Simulation summary

PET-OMat-S+D3(BJ) (machine-learned potential) gives Ba3SeO6 [R-3] an elastic constant C44 of 37.45 GPa, a Poisson's ratio (Voigt–Reuss–Hill average) of 0.377, a longitudinal sound velocity v_l (polycrystalline) of 4.731 km/s, an aggregate shear-wave velocity V_S of 2.102 km/s and a θ_D^el of 279.2 K.
PET-OMat-S (machine-learned potential) predicts that HfTiCu [P4/mmm] has an elastic constant C44 of 73.39 GPa, a Poisson's ratio (Voigt–Reuss–Hill average) of 0.307, a longitudinal sound velocity v_l (polycrystalline) of 4.421 km/s, an aggregate shear-wave velocity V_S of 2.331 km/s and a θ_D^el of 301.3 K.
SOGGA predicts that Ba3Se2Te [P-3m1] has an E_form of -1.9 eV/atom.
PET-OMAD-S (machine-learned potential) predicts that Mg5Y [Cmmm] (+2.4% shear strain between [001] and [100]) (remark: without LO-TO splitting) has a highest-frequency Γ mode without LO–TO splitting of 233 cm-1.